First-principles data

When AcCsTe2 (Cmcm, #63) is calculated with DFT-HSE06, the calculated VBM–CBM gap is 2.62 eV.
When Cu3MgNi3Sc5 (Imm2, #44) is calculated with DFT-r2SCAN, the calculated VBM–CBM gap is 0.00 eV.
When TaMo3 (P4/nmm) is calculated with SCAN+rVV10, the calculated VBM–CBM gap is 0.00 eV.
When CoTa8 (110) (I4/mmm, #139) (6.8 Å film) is calculated with DFT-HSE06, the calculated VBM–CBM gap is 0.00 eV.
We ran DFT-HSE06 on BaCuSe3Sn (001) (P2_1/m, #11) (8.6 Å film) (remark: doubtful: the cells may differ in a second way, such as a distortion that only some of them made, so their differences needn't come from the stated change) and found that its calculated VBM–CBM gap is 0.00 eV.
We ran rev-vdW-DF2 on HfMoS6Zr (P312, #149) and found that its calculated VBM–CBM gap is 0.00 eV.
We ran HSEsol on a slab cut parallel to the (100) plane of Ni5Pt4 (about 8 Å thick ({110} on the underlying cubic axes)) and found that its calculated VBM–CBM gap is 0.00 eV.
When AgCePb (P6_3mc, #186) is calculated with DFT (LDA), the calculated VBM–CBM gap is 0.00 eV.
When the (100) surface of BaCaZnP2 (Cmc21) (4.2 Å film) is calculated with DFT-HSE06, the calculated VBM–CBM gap is 1.53 eV.
When AuCuSi2Y2 (P-6m2, #187) is calculated with SOGGA, the calculated VBM–CBM gap is 0.00 eV.
When PdPt2Zn3Zr3 (10-10) (P-62m, #189) (6.2 Å film) is calculated with r2SCAN+SOC, the calculated VBM–CBM gap is 0.00 eV.
When AgAuCu2 (P4/mmm, #123) is calculated with DFT-PBEsol, the calculated VBM–CBM gap is 0.00 eV.
When the (10-10) surface of SrAu2In (P63/mmc) (12.4 Å film) is calculated with DFT-HSE06, the calculated VBM–CBM gap is 0.00 eV.
We ran DFT-HSE06 on Al2SrTe4 (100) (I422, #97) (12.3 Å film) and found that its calculated VBM–CBM gap is 2.59 eV.
When the (100) surface of GaAl2As3 (Pmn21) (8.0 Å film) is calculated with optB86b-vdW, the calculated VBM–CBM gap is 1.12 eV.
We ran DFT-HSE06 on NaS2Zr (11-20) (R-3m, #166) (5.4 Å film) and found that its calculated VBM–CBM gap is 0.00 eV.
When GaLaO4Sr (100) (I4mm, #107) (9.6 Å film) is calculated with DFT-PBEsol, the calculated VBM–CBM gap is 2.62 eV.
We ran MGGAC on the (100) surface of Ca2MoO5 (C2) (8.6 Å film) and found that its calculated VBM–CBM gap is 3.35 eV.
When ordered In0.25Al0.75P0.75Sb0.25 (Pm, #6) is calculated with DFT-PBEsol, the calculated VBM–CBM gap is 0.50 eV.
We ran DFT-HSE06 on In6Sn (10-10) (R-3, #148) (8.1 Å film) and found that its calculated VBM–CBM gap is 0.00 eV.
When Ir3Sc2Y (P4/mmm, #123) is calculated with DFT-PBEsol, the calculated VBM–CBM gap is 0.00 eV.
We ran DFT-HSE06 on the (100) surface of Pb4S3Se (P21/m) (7.9 Å film) and found that its calculated VBM–CBM gap is 1.83 eV.
We ran DFT-HSE06 on Bi2In3O4Sc (Amm2, #38) and found that its calculated VBM–CBM gap is 0.00 eV.
We ran DFT-HSE06 on the (010) surface of YB2C (Pbam) (13.6 Å film) and found that its calculated VBM–CBM gap is 0.00 eV.